crystal; symmetry; case; functional; remark; substitution energy [eV]
MoSi2-type Ti2Pd; No. 139; scandium incorporated on the titanium sublattice, substituted fraction x = 1/18; SCAN+rVV10; doubtful: it includes the strain energy of another functional's geometry; 0.20
Cu2PdGeSe4; No. 121; chlorine incorporated on the selenium sublattice, substituted fraction x = 1/16; SevenNet-0 (machine-learned potential); -; -0.26
Si6CSn4Ge; No. 1; arsenic incorporated on the tin sublattice (site 2 of 4), substituted fraction x = 1/12; r2SCAN+D3(BJ)-ATM; doubtful: it includes the strain energy of another functional's geometry; 0.38
dicalcium cuprate (Ca2CuO3); No. 71; chlorine incorporated on the oxygen sublattice (next to 2 Cu), substituted fraction x = 1/15; DFT (r2SCAN); -; 3.10
ordered In0.75Ga0.25P0.25Sb0.75; No. 160; silicon incorporated on the phosphorus sublattice, substituted fraction x = 1/4; hybrid DFT (HSE06); doubtful: it includes the strain energy of another functional's geometry; 1.34
Ga7P2As2Sb3; No. 1; cadmium incorporated on the gallium sublattice (next to 4 Sb), substituted fraction x = 1/14; PET-OMat-S+D3(BJ) (machine-learned potential); -; 0.77
ordered Cd0.625Hg0.375Se0.5Te0.5; No. 6; gallium incorporated on the mercury sublattice (site 1 of 3), substituted fraction x = 1/6; hybrid DFT (HSE06); doubtful: it includes the strain energy of another functional's geometry; 0.13
rutile germania; -; gold incorporated on the germanium sublattice, substituted fraction x = 1/8; r2SCAN+rVV10; -; 7.15
RbHgSbSe3; No. 14; aluminum incorporated on the mercury sublattice, substituted fraction x = 1/4; DFT-PBEsol; doubtful: the k-mesh, or the interpolation on it, may be too coarse; -1.17
TlCuHfSe3; No. 63; zinc incorporated on the copper sublattice, substituted fraction x = 1/6; DFT (r2SCAN); -; 0.21
Mg2ZnWO6; R3; Ca substituting for Mg (site 2 of 2), 1 in 8; DFT (r2SCAN); doubtful; -0.41
ordered Cd0.2Zn0.8S0.8Se0.2; No. 119; bromine incorporated on the selenium sublattice, substituted fraction x = 1/5; PET-MAD-S 1.6 (machine-learned potential); -; 0.30
Ru4Zn2GaGe; P4/mmm; Si substituting for Ge, 1 in 4; MS-B86bl; doubtful: it includes the strain energy of another functional's geometry; -0.65
ordered ScP0.25As0.25Sb0.5; No. 10; tin incorporated on the arsenic sublattice, substituted fraction x = 1/4; DFT (LDA); doubtful: it includes the strain energy of another functional's geometry; 2.29
B11 TiAu; P4/nmm; Re substituting for Ti, 1 in 16; r2SCAN+SOC; -; 1.61
Cd2ZnSSe2; No. 156; mercury incorporated on the zinc sublattice, substituted fraction x = 1/4; hybrid DFT (HSE06); doubtful: it includes the strain energy of another functional's geometry; 1.12
ZnN6; No. 5; bismuth incorporated on the zinc sublattice, substituted fraction x = 1/6; r2SCAN+D3(BJ)-ATM; -; 2.58
Sr2ZnSb2; No. 72; tellurium incorporated on the antimony sublattice, substituted fraction x = 1/12; hybrid DFT (HSE06); -; -0.53
Ca2CoCuN2; No. 47; nickel incorporated on the cobalt sublattice, substituted fraction x = 1/4; hybrid DFT (HSE06); doubtful: it includes the strain energy of another functional's geometry; 0.64
cotunnite HfO2; Pnma; Sn substituting for Hf, 1 in 8; PET-OMat-S (machine-learned potential); -; 6.45
Be2ZnTe3; No. 9; copper incorporated on the zinc sublattice, substituted fraction x = 1/6; hybrid DFT (HSE06); doubtful: it includes the strain energy of another functional's geometry; 1.49
CaPd2Au4; No. 139; gallium incorporated on the gold sublattice, substituted fraction x = 1/16; DFT (r2SCAN); -; -0.42
WTi2VO8; Cmmm; P substituting for O (next to 2 Ti and 1 V), 1 in 16; vdW-DF-cx; "not the ground state; doubtful: it includes the strain energy of another functional's geometry"; 6.89
MoReS2Te2; P3m1; Bi substituting for Re (site 1 of 2), 1 in 6; HSE06+D3(BJ); doubtful: it includes the strain energy of another functional's geometry; 1.65